Calculated properties

MnO₄V [No. 65]
functional: DFT (r2SCAN)
largest local moment: 2.68 μB
magnetization: 0.82 T
unsigned degree of spin polarisation at E_F: 100 %
E(lowest non-FM order) − E(FM): 15.1 meV per magnetic atom

Mn3Re2Cl14 [C2]
functional: r2SCAN+rVV10
largest local moment: 4.36 μB
magnetization: 0.24 T
E(lowest non-FM order) − E(FM): -67 meV per magnetic atom

Fe₃NiS₆ [No. 8]
functional: DFT (r2SCAN)
largest local moment: 3.39 μB
magnetization: 0.15 T
unsigned degree of spin polarisation at E_F: 61 %

CrCuO₄ [No. 82]
functional: DFT (r2SCAN)
remark: the magnetic order is undecided
largest local moment: 0.63 μB
magnetization: 0.14 T
E(lowest non-FM order) − E(FM): 0.0 meV per magnetic atom

Co₅Lu [No. 191]
functional: DFT-PBE
largest local moment: 1.60 μB
magnetization: 1.04 T
unsigned degree of spin polarisation at E_F: 82 %
E(lowest non-FM order) − E(FM): 70 meV per magnetic atom

Co₈Fe₃Ga [No. 71]
functional: DFT-PBE
largest local moment: 2.70 μB
magnetization: 1.79 T
unsigned degree of spin polarisation at E_F: 69 %
E(lowest non-FM order) − E(FM): 104 meV per magnetic atom

F₉ScVZr [No. 10]
functional: r2SCAN+U
remark: the magnetic order is undecided
largest local moment: 2.14 μB
magnetization: 0.16 T
unsigned degree of spin polarisation at E_F: 100 %
E(lowest non-FM order) − E(FM): 0.0 meV per magnetic atom

Co₂Li₃O₅ [No. 2]
functional: r2SCAN+U
largest local moment: 0.97 μB
magnetization: 0.15 T
E(lowest non-FM order) − E(FM): 6 meV per magnetic atom

Cu₄Fr₅O₉ [No. 1]
functional: DFT (r2SCAN)
remark: the magnetic order is undecided
largest local moment: 0.28 μB
magnetization: 0.03 T
unsigned degree of spin polarisation at E_F: 95 %
E(lowest non-FM order) − E(FM): 0.0 meV per magnetic atom

FeIrMgS₄ [No. 74]
functional: DFT (r2SCAN)
largest local moment: 3.44 μB
magnetization: 0.00 T
E(lowest non-FM order) − E(FM): -131 meV per magnetic atom

FeMn₃Sc₂ [No. 166]
functional: DFT (r2SCAN)
remark: the magnetic order is undecided
largest local moment: 3.41 μB
magnetization: 0.00 T
unsigned degree of spin polarisation at E_F: 0.0 %
E(lowest non-FM order) − E(FM): -115 meV per magnetic atom

CuFe₂Se₄Tl [No. 91]
functional: r2SCAN+rVV10
largest local moment: 3.36 μB
magnetization: 0.00 T
E(lowest non-FM order) − E(FM): -427 meV per magnetic atom

Cl₃MgSeTi [No. 164]
functional: r2SCAN+U+rVV10
remark: the magnetic order is undecided
largest local moment: 1.51 μB
magnetization: 0.00 T

Mo₃S₄ [No. 2]
functional: DFT (r2SCAN)
largest local moment: 0.33 μB
magnetization: 0.06 T
unsigned degree of spin polarisation at E_F: 9 %
E(lowest non-FM order) − E(FM): 0.0 meV per magnetic atom

AgF₄Sr [No. 140]
functional: DFT-PBE
largest local moment: 0.53 μB
magnetization: 0.00 T
E(lowest non-FM order) − E(FM): -6 meV per magnetic atom

EuF₃Li [No. 62]
functional: r2SCAN+rVV10
largest local moment: 6.77 μB
magnetization: 1.43 T
E(lowest non-FM order) − E(FM): 2 meV per magnetic atom

AlFe₃Lu₂ [No. 194]
functional: DFT (r2SCAN)
largest local moment: 2.49 μB
magnetization: 0.00 T
unsigned degree of spin polarisation at E_F: 0.0 %
E(lowest non-FM order) − E(FM): -56 meV per magnetic atom

Ca₅GeIr₂ [No. 140]
functional: DFT (r2SCAN)
largest local moment: 0.06 μB
magnetization: 0.01 T
unsigned degree of spin polarisation at E_F: 50 %
E(lowest non-FM order) − E(FM): 2 meV per magnetic atom

Hf₂IrRu [No. 225]
functional: DFT (r2SCAN)
largest local moment: 0.57 μB
magnetization: 0.12 T
unsigned degree of spin polarisation at E_F: 51 %
E(lowest non-FM order) − E(FM): 6 meV per magnetic atom

Rb3NaMnCl6 [R-3m]
functional: r2SCAN+U+rVV10
remark: the magnetic order is undecided
largest local moment: 4.51 μB
magnetization: 0.00 T
E(lowest non-FM order) − E(FM): 0.0 meV per magnetic atom

MnMoO₅Sr₂ [No. 46]
functional: r2SCAN+U
largest local moment: 3.94 μB
magnetization: 0.00 T
E(lowest non-FM order) − E(FM): -80 meV per magnetic atom

BrClFe [No. 186]
functional: r2SCAN+rVV10
largest local moment: 3.51 μB
magnetization: 0.00 T

FeGe₆La₂ [No. 38]
functional: DFT (r2SCAN)
largest local moment: 2.20 μB
magnetization: 0.00 T
unsigned degree of spin polarisation at E_F: 0.0 %
E(lowest non-FM order) − E(FM): -19.2 meV per magnetic atom

O₇Sr₃TiV [No. 107]
functional: r2SCAN+U
largest local moment: 0.76 μB
magnetization: 0.00 T
E(lowest non-FM order) − E(FM): -63 meV per magnetic atom